wet-etch reaction in which aqueous H₃PO₄ cleaves the Si-O bond of SiF₃-OPO(OH)₂ (a molecular model of phosphosilicate glass), 3 further explicit waters, etchant at 1 mol/L, associative path
functional: ωB97M-V/SMD//B3LYP-D4
remark: this method missed its lab check
electronic energy of the reactant complex relative to the separated reactants: -77.8 kJ/mol
electronic energy of the first transition state relative to the separated reactants (Si-O forms): -76.7 kJ/mol
electronic energy of the intermediate relative to the separated reactants (adduct): -106.3 kJ/mol
electronic energy of the second transition state relative to the separated reactants (Si-O breaks and 2 H transfers): -71.8 kJ/mol
electronic energy of the product complex relative to the separated reactants: -101.5 kJ/mol

crystalline AlAs (F-43m) containing 6.25 S_As impurities per hundred As sites (1.4×10²¹ cm⁻³), periodic array of neutral dopants, at the undoped r2SCAN lattice, no spin-orbit coupling
functional: HSE06 on r2SCAN geometries
remark: not checked against measurements
Fermi level above the conduction band edge (undoped host with as many electrons in jellium): 0.514 eV

a-Ta₂O₅ (4.7 OH/nm²), O atom (in C6H15O3Ti; bonded to C and Ti; one of 2 alike) of the adsorbed product of the step O-Ti(OiPr)3* + H2O → O-Ti(OH)(OiPr)2* + iPrOH (earlier: Ti(OiPr)4 binds at O-H and loses OiPr as iPrOH), coverage 0.79 per nm²
functional: HSE06 ΔSCF on r2SCAN+rVV10 geometries
remark: not checked against measurements; one small patch, and a learned potential made the glass; the surface is metastable, as it has a lower form; the product may have lower forms
core-level O 1s binding-energy shift (relative to O bonded to C and Ti in gaseous Ti(OiPr)4): -0.80 eV

zinc-blende GaP (F-43m), Ga on P's site, charge +1, spin 3/2, about Td symmetry, nucleus: P with 4 Ga at 2.36 Å, 6.68 Å from the atom with the most spin, mean of 12 alike
functional: HSE06
remark: the ground state is unsure; the isotropic part lacks core polarization
isotropic ³¹P hyperfine coupling a: -0.55 MHz
axial ³¹P hyperfine coupling b (A∥ = a + 2b): 0.40 MHz

Nb monomer at an A step (square microfacet) on Cu(111)
functional: PBEsol
remark: the same calculation in r2SCAN+rVV10 missed its lab check on metal adatoms; the adatom is metastable, as it's lower once it enters or rearranges the surface
adsorption energy at the step's foot, from the free atom (negative if bound): -5.271 eV

H2 adsorbed on GaN(0001), with NH2 on three in four of the top Ga atoms and NH3 on the rest, coverage 0.95 per nm², intact
functional: r2SCAN+rVV10
remark: not checked against measurements; the slab has an unscreened polarization field
adsorption energy (negative if bound): -0.05 eV

(112̄0) surface of α-AlF₃, reaction Al(py)* + pyridine(g) → Al(py)2* (py = pyridine) at a top Al atom (originally bonded to 5 F), 1.39 nm² cell
functional: RPBE//r2SCAN+rVV10
remark: not checked against measurements; a state may be metastable
reaction energy of the ligand's uptake: -0.04 eV

Al₀.₇₅Sc₀.₂₅N in the flat-layer P6_3/mmc-type hexagonal structure (planarity imposed), with Mg on 4.17% and Hf on 4.17% of cation sites, stress-free, one quasi-random Al32Sc12Hf2Mg2N48 cell
functional: LDA
remark: not checked against measurements
energy relative to the wurtzite phase: 38.2 meV per formula unit

the reaction CH3CH2I* → CH2CH2I* + H* on Ru(0001) precovered with 1.9 (MeCp) per nm², 1.59 nm² cell
functional: harmonic transition-state theory on RPBE//rev-vdW-DF2
remark: an adsorbed state may be short-lived; the saddle is mainly another motion than the bond's breaking; further bonds break past the saddle
log10 of the backward rate constant in s⁻¹ (300 °C, per site at unit coverages): 13.1

HZO (Pc, no. 7), tungsten dopant on a hafnium site paired with an aluminum dopant on a zirconium site (W_Hf–Al_Zr), polar orthorhombic phase, Hf and Zr in alternate (001) planes, charge +2, spin 1/2, about C1 symmetry, nucleus: Zr with 7 O at 2.06 to 2.30 Å, 3.64 Å from the atom with the most spin
functional: r2SCAN on HSE06 geometries
quadrupole coupling eQVzz/h of ⁹¹Zr: -17.1 MHz
net spin on the atom (in its Voronoi cell): -0.001 electrons

isolated Mg adatom on the bare InP(110) surface
functional: transition-state theory on rev-vdW-DF2 with r2SCAN+rVV10's prefactor
remark: the same calculation in r2SCAN+rVV10 missed its lab check on barriers; the adatom is metastable, as it's lower once it enters or rearranges the surface
rate per path of hopping in the second easiest direction (25 °C): 1.2e-06 s⁻¹
rate per path of hopping in the second easiest direction (100 °C): 0.0071 s⁻¹
rate per path of hopping in the second easiest direction (250 °C): 140 s⁻¹
rate per path of hopping in the second easiest direction (400 °C): 34000 s⁻¹

H-covered 4H-SiC(0001̄) face (H:C = 1:1 in the top layer) after 9.2 H per nm² are replaced by F, reaction H(surface) + 1/2 F2(g) → F(surface) + 1/2 H2(g), 0.98 nm² cell
functional: rev-vdW-DF2//r2SCAN+rVV10
remark: r2SCAN+rVV10 missed its lab check on metals; a rebuilt layer, which a real surface needn't reach; on the hexagonally stacked one of this polytype's two terraces; this coverage is unstable against its neighbours, or a lower structure was missed
mean reaction energy (from zero up to this coverage): -2.49 eV